DFT results

Compound; Space group; Method; Mean Bader charge on iridium [e]; Mean Bader charge on oxygen [e]
IrO₂; P4₂/mnm; r2SCAN meta-GGA; 1.75; -0.87